Calculated properties

Within r2SCAN+rVV10, FeSb₂Se₄ (C2/m, #12) is found to have a formation energy of -0.28 eV atom⁻¹.